formula & symmetry & case & functional & remark & lattice thermal conductivity at 200 K [W/(m K)] & lattice thermal conductivity at 400 K [W/(m K)] & lattice thermal conductivity at 600 K [W/(m K)] \\
\hline
2H-aluminum nitride & - & boron substituting for aluminum, uncharged defects at 1E20/cm3, mean over crystal directions & PBEsol (partly with r2SCAN force constants) + T-matrix and Boltzmann transport & the same calculation in r2SCAN missed its lab check & 413 & 164 & 104 \\
3C-silicon carbide & - & bismuth substituting for carbon, net charge +1 per defect, number density 1 x 10^20/cm^3, scattering by free charge carriers excluded & PBEsol (partly with r2SCAN force constants) + T-matrix and Boltzmann transport & the same calculation in r2SCAN missed its lab check on dopants that give free carriers; the defect's scattering is probably a little low & 165 & 121 & 94.5 \\
C & Fd-3m & Pd on C's site, charge +2, no free-carrier scattering, 1e20 defects/cm³ & r2SCAN + T-matrix and Boltzmann transport & this method missed its lab check on dopants that give free carriers & 713 & 495 & 434 \\
c-boron arsenide & - & hydrogen interstitial defect, charge state q = 0, spin S = 1/2, defect density 1×10²⁰ cm⁻³ & r2SCAN + T-matrix and Boltzmann transport & this method missed its lab check; leaves out scattering by the defect's spin or reorientation; rough, as an atom is too loosely held to be harmonic & 256 & 165 & 129 \\
ZB gallium arsenide & - & vacant Ga lattice site, net charge -3 per defect, number density 1 x 10^20/cm^3, scattering by free charge carriers excluded & r2SCAN + T-matrix and Boltzmann transport & this method missed its lab check on dopants that give free carriers; the defect's scattering is probably a little low; the change in the bonds probably reaches beyond the atoms calculated; a lower structure may have been missed; this charge state may not be the stable one & 24.8 & 15.4 & 11.4 \\
zinc-blende AlAs & F-43m & Hf on Al's site, charge +1, no free-carrier scattering, 1e20 defects/cm³ & r2SCAN + T-matrix and Boltzmann transport & this method missed its lab check on dopants that give free carriers; the defect's scattering is probably a little low & 36.9 & 23.1 & 17.3 \\
BN & F-43m & H on N's site, charge +1, 1 unpaired electron, no free-carrier scattering, 1e20 defects/cm³ & HSE06 (partly with r2SCAN force constants) + T-matrix and Boltzmann transport & the same calculation in r2SCAN missed its lab check on dopants that give free carriers; the defect's scattering is probably a little low; leaves out scattering by the defect's spin or reorientation; from a small supercell, whose images affect the defect strongly & 484 & 251 & 219 \\
MgO & Fm-3m & Ti on Mg's site, charge +2, no free-carrier scattering, 1e20 defects/cm³ & PBEsol (partly with r2SCAN force constants) + T-matrix and Boltzmann transport & the same calculation in r2SCAN missed its lab check on dopants that give free carriers; the defect's scattering is probably a little low & 65.5 & 32.7 & 21.5 \\
diamond cubic Si & Fd-3m & interstitial F, charge -1, no free-carrier scattering, 1e20 defects/cm³ & r2SCAN + T-matrix and Boltzmann transport & this method missed its lab check on dopants that give free carriers & 167 & 78.3 & 52.1 \\
beta-Ga2O3 & C2/m & N on O's site, threefold (two tetrahedral Ga neighbors) O site, neutral, 1 unpaired electron, 1e20 defects/cm³, averaged over directions & HSE06 (partly with r2SCAN force constants) + T-matrix and Boltzmann transport & the same calculation in r2SCAN missed its lab check; leaves out scattering by the defect's spin or reorientation & 26.7 & 11.5 & 7.46 \\
wurtzite GaN & P63mc & Ru on Ga's site, charge +1, no free-carrier scattering, 1e20 defects/cm³, averaged over directions & HSE06 (partly with r2SCAN force constants) + T-matrix and Boltzmann transport & the same calculation in r2SCAN missed its lab check on dopants that give free carriers; the defect's scattering is probably a little low; from a small supercell, whose images affect the defect strongly & 229 & 113 & 77.7 \\
bixbyite indium oxide & Ia$\bar{3}$ & gold substituting for indium, In position of site symmetry S$_6$, defect charge +2, defect density 1E20/cm³, electron-phonon scattering not included & PBEsol (partly with r2SCAN force constants) + T-matrix and Boltzmann transport & the same calculation in r2SCAN missed its lab check on dopants that give free carriers; the defect's scattering is probably a little low & 18.8 & 8.59 & 5.82 \\
zinc-blende GeSi & F$\bar{4}$3m & zirconium substituting for silicon, modeled as ordered, 1 x 10^20 uncharged defects per cm^3, with off-centering of the zirconium atom & r2SCAN + T-matrix and Boltzmann transport & this method missed its lab check; the real, disordered material conducts heat much less well & 47.7 & 28.7 & 22.2 \\
wurtzite BeO & P63mc & B on Be's site, charge +1, no free-carrier scattering, 1e20 defects/cm³, averaged over directions & r2SCAN + T-matrix and Boltzmann transport & this method missed its lab check on dopants that give free carriers; the defect's scattering is probably a little low & 463 & 180 & 114 \\
zinc-blende BP & F-43m & Ru on B's site, charge +1, no free-carrier scattering, 1e20 defects/cm³ & HSE06 (partly with r2SCAN force constants) + T-matrix and Boltzmann transport & the same calculation in r2SCAN missed its lab check on dopants that give free carriers; from a small supercell, whose images affect the defect strongly & 233 & 128 & 94.3 \\
cubic indium phosphide & F$\bar{4}$3m & cobalt substituting for indium, q = -1, S = 3/2, without phonon–carrier scattering, n$_{def}$ = 1×10²⁰ cm⁻³ & PBEsol (partly with r2SCAN force constants) + T-matrix and Boltzmann transport & the same calculation in r2SCAN missed its lab check on dopants that give free carriers; the defect's scattering is probably a little low; leaves out scattering by the defect's spin or reorientation & 41.6 & 21.7 & 13.9 \\
diamond-cubic Ge & Fd-3m & O on Ge's site, charge -1, 1 unpaired electron, O relaxed off the site, like an interstitial beside a vacancy, no free-carrier scattering, 1e20 defects/cm³ & HSE06 (partly with r2SCAN force constants) + T-matrix and Boltzmann transport & the same calculation in r2SCAN missed its lab check on dopants that give free carriers; leaves out scattering by the defect's spin or reorientation; from a small supercell, whose images affect the defect strongly; rough, as an atom is too loosely held to be harmonic & 34.2 & 21.7 & 16.4 \\
rutile tin dioxide & P4$_2$/mnm & vanadium substituting for tin, direction-averaged, q = +1, n$_{def}$ = 1e20 cm⁻³, carrier-phonon scattering not included & PBEsol (partly with r2SCAN force constants) + T-matrix and Boltzmann transport & the same calculation in r2SCAN missed its lab check on dopants that give free carriers; the defect's scattering is probably a little low; the change in the bonds probably reaches beyond the atoms calculated & 43.8 & 22.2 & 14.8 \\
α-alumina & - & palladium substituting for aluminum, direction-averaged, q = +1, n$_{def}$ = 1e20 cm⁻³, carrier-phonon scattering not included & PBEsol (partly with r2SCAN force constants) + T-matrix and Boltzmann transport & the same calculation in r2SCAN missed its lab check on dopants that give free carriers; the defect's scattering is probably a little low & 48.0 & 21.3 & 14.3 \\
B3 aluminum antimonide & - & beryllium substituting for aluminum, net charge -1 per defect, number density 1 x 10^20/cm^3, scattering by free charge carriers excluded & HSE06 (partly with r2SCAN force constants) + T-matrix and Boltzmann transport & the same calculation in r2SCAN missed its lab check on dopants that give free carriers; the defect's scattering is probably a little low & 73.2 & 37.2 & 24.0 \\
ZB indium arsenide & - & vacant In lattice site, net charge -3 per defect, number density 1 x 10^20/cm^3, scattering by free charge carriers excluded & PBEsol (partly with r2SCAN force constants) + T-matrix and Boltzmann transport & the same calculation in r2SCAN missed its lab check on dopants that give free carriers; the defect's scattering is probably a little low; from a small supercell, whose images affect the defect strongly; the host's gap nearly or wholly closes in this functional; a lower structure may have been missed; this charge state may not be the stable one & 9.49 & 5.84 & 4.27 \\
zinc-blende aluminum phosphide & F$\bar{4}$3m & molybdenum substituting for aluminum, q = +1, S = 2/2, without phonon–carrier scattering, n$_{def}$ = 1×10²⁰ cm⁻³ & PBEsol (partly with r2SCAN force constants) + T-matrix and Boltzmann transport & the same calculation in r2SCAN missed its lab check on dopants that give free carriers; the defect's scattering is probably a little low; leaves out scattering by the defect's spin or reorientation & 56.7 & 31.1 & 21.8 \\
beta-silicon nitride & - & hydrogen substituting for nitrogen, N site at Wyckoff 2c (C$_3$ axis), q = 0, H relaxed off-site, 1×10²⁰ defects/cm³, orientational average & r2SCAN + T-matrix and Boltzmann transport & this method missed its lab check; this method makes the pure crystal's conductivity far too high; rough, as an atom is too loosely held to be harmonic & 98.7 & 62.2 & 46.2 \\
ZnInGaO4 & R3m & Ge on In's site, ordered model, charge +1, no free-carrier scattering, 1e20 defects/cm³, averaged over directions & PBEsol (partly with r2SCAN force constants) + T-matrix and Boltzmann transport & the same calculation in r2SCAN missed its lab check on dopants that give free carriers; the defect's scattering is probably a little low; the real, disordered material conducts heat much less well & 36.1 & 15.3 & 9.63 \\